Simulation summary

Crystal, Theory, Remark, 0 K thermochemical limit for the reaction [eV]
the gas-phase dissociative ionization e⁻ + MoO2Cl(NEtMe) → MoO2Cl⁺ + NEtMe + 2 e⁻, PBE0-D3(BJ)//ωB97X-D3(BJ), not checked against measurements, 12.95
"dissociative electron ionisation of an isolated CFClI molecule into CFI⁺, atomic chlorine and 2 outgoing electrons", PBE0-D3(BJ)//ωB97X-D3(BJ), not checked against measurements, 12.11